ZrWSn2S8 (C2/m, no. 12) by DFT-LDA (remark: doubtful: it includes the strain energy of another functional's geometry) => heat of formation -0.76 eV atom⁻¹
C4H5N3O2 (P1, no. 1), uniaxial [010] strain of -2% by r2SCAN meta-GGA => hole conductivity effective mass (directional harmonic mean) 1.630 mₑ
Zr4P (Pm-3m) by RPA@r²SCAN => heat of formation -0.33 eV atom⁻¹
rock-salt MgTe by DFT-LDA => threshold energy for strong absorption (10 per micrometer) 2.494 eV, R at 589 nm 32.83 %, n(589 nm) 3.684, absorption index k at 589 nm 0.002, n(193 nm) 1.242, absorption index k at 193 nm 2.766
NbW5Mo2 (P4/mmm, no. 123) by HSE06 hybrid DFT => electronic DOS in a window of about ±0.4 eV centered on the Fermi energy 0.330 states/eV per atom
C10H4F2O2S (Pnma) by DFT-LDA => effective mass of electrons 2.59 mₑ
Al2TaC2 (Immm), at 1.5 GPa by HISS => V/N 11.6 Å³ per atom
NaCl-type BaS, (111) biaxial strain, ε = +1.6% by MACE-MPA-0 (machine-learned potential) => E_strained − E_unstrained 4.079 meV/atom, mean in-plane stress σ_∥ (positive = tensile) 1.196 GPa